Compound  System  Theory  Remark  Thermochemical reaction threshold ΔE(0 K) [eV]
gas-phase dissociative ionization e⁻ + Te(OH)(OtBu) → Te(OH) + OtBu⁺ (rearranged) + 2 e⁻  -  r2SCAN-D4//ωB97X-D3(BJ)  not checked against measurements  8.24
the gas-phase ion-pair formation e⁻ + SiCl3(OSiMe3) → SiCl3⁻ + OSiMe3⁺ (rearranged) + e⁻  -  CCSD(T)//ωB97X-D3(BJ)  not checked against measurements  9.10
gas-phase ion-pair formation e⁻ + MnCp(CO)2(NH3) → MnCp(CO)2⁻ + NH3⁺ + e⁻  -  r2SCAN-D4//ωB97X-D3(BJ)  not checked against measurements; the double hybrid and the other functionals disagree  9.51
the gas-phase dissociative ionization e⁻ + W(NtBu)(NMe2) → W(NtBu) + NMe2⁺ (rearranged) + 2 e⁻  -  ωB97M-V//ωB97X-D3(BJ)  not checked against measurements; a ground state's spin is unsure  9.10
the gas-phase dissociative electron attachment e⁻ + MgCl(NEtMe) → Mg(NEtMe)⁻ + Cl  -  PBE0-D3(BJ)//ωB97X-D3(BJ)  not checked against measurements  3.68
gas-phase dissociative electron attachment e⁻ + Mn(EtCp)(OH) → Mn(EtCp)⁻ + OH  -  PBE0-D3(BJ)//ωB97X-D3(BJ)  not checked against measurements  3.51
gas-phase dissociative ionization e⁻ + GeCl2(SMe2) → GeCl2⁺ + Me2S + 2 e⁻  -  CCSD(T)//ωB97X-D3(BJ)  not checked against measurements  10.94
the gas-phase dissociative ionization e⁻ + Mo(vtms)(CO)5 → Mo(CO)5⁺ + SiMe3(vinyl) + 2 e⁻  vtms: vinyltrimethylsilane  r2SCAN-D4//ωB97X-D3(BJ)  not checked against measurements  9.73